DFT results

triclinic Be8Ge8BiP15 in P1, #1, start: r²SCAN, carriers: holes by G0W0@r2SCAN, with spin-orbit coupling where it matters, at 300 K -> density-of-states mass of the holes by G0W0 0.58 mₑ